Calculated properties

At the r²SCAN level, an In atom (bonded to 6 O; 3.56 Å from the defect) at an O vacancy (charge 0; the missing O was bonded to 2 In and 1 Ga; nearest metals Ga at 1.1 Å, In at 2.0 Å, In at 3.0 Å, Zn at 3.2 Å and In at 3.6 Å) in amorphous InGaZnO4 (cooled at 270 K/ps) (remark: not checked against measurements; a learned potential made the glass; includes a lasting rearrangement of the glass; with the core hole its sign may differ) shows an initial-state In 1s binding-energy shift (relative to its element's mean in the defect-free film) of -0.06 eV and an initial-state In 1s binding-energy shift (relative to the same atom without the defect) of -0.14 eV.